Computed values

Calculations on one added atom of antimony in Ti₂AlN [P6₃/mmc] (having taken the site of one Al, which it pushed off) with DFT (r2SCAN) yield a Sb magnetic moment of 0 μB, a defect relaxation volume of 15.1 Å3, a shortest antimony-titanium distance of 2.81 Å and a shortest antimony-aluminum distance of 3.06 Å.